Computed values

a mean-field microkinetic model on optB88-vdW//rev-vdW-DF2 (worse than guessing on published processes) gives thermal ALD of Rh on Rh(111) from Rh(MeCp)(chd), then chd (doses: 10 Pa for 2 s then 100 Pa for 10 s, with 5 s purges, chd: 1,3-cyclohexadiene) (remark: this model missed its lab check; the model has no sink for the precursor's carbon, so any that stays limits growth; no growth of Rh, with solid C favoured; that may be false, as this functional puts deposition too far uphill) a net Rh growth per cycle (100 °C) of 0.00 atoms/nm², a net Rh growth per cycle (200 °C) of 0.00 atoms/nm², a net Rh growth per cycle (300 °C) of 0.00 atoms/nm² and a net Rh growth per cycle (400 °C) of 0.00 atoms/nm².